| compound | symmetry | system | method | computed height of the onset of absorption above the band gap [eV] | refractive index at 193 nm | birefringence at 193 nm |
|---|---|---|---|---|---|---|
| MnPdO₄ | P2/c | gap: HSE06, wavelength: 193, thickness: 500 | an independent-particle absorption spectrum (r²SCAN+U, shifted to HSE06's gap) | 0.18 | 1.78 | 0.064 |